{"formula": "CaPbTi2O6", "sg": "Imm2", "xc": "SevenNet-0 (machine-learned potential)", "remark": "without LO-TO splitting", "highest-frequency Γ mode without LO–TO splitting [cm-1]": 772}
{"formula": "ordered In0.5Ga0.25Al0.25Sb", "sg": "Pm", "case": "-1.6% equibiaxial strain in (100)", "xc": "PBEsol", "strain energy [meV/atom]": 3.681, "avg. in-plane stress (+ = tension) [GPa]": -1.173}